Computed values

Within MACE-MPA-0 (machine-learned potential), InKAs (C2/m) is found to have a formation energy per atom of -0.4 eV atom⁻¹.